Task: estimate the r2SCAN result for Ta$_{2}$Rh$_{5}$Ga (Pbam).
Answer: unscreened free-carrier plasma energy ħω_p 1.71 eV, minimum unscreened plasma energy over polarizations 1.47 eV, lowest-energy plasmon 14.39 eV, solar energy absorption of an opaque layer 44 %, T$_{vis}$ of a 10 nm film 13 % and width of the energy range where the principal components of Re ε differ in sign 0.00 eV

Q: What does r2SCAN give for La3RuIn (P21/m)?
A: The unscreened free-carrier plasma energy ħω_p is 2.37 eV, the minimum unscreened plasma energy over polarizations is 2.05 eV, the lowest-energy plasmon is 11.48 eV, the solar energy absorption of an opaque layer is 43 %, the T$_{vis}$ of a 10 nm film is 21 % and the width of the energy range where the principal components of Re ε differ in sign is 0.00 eV.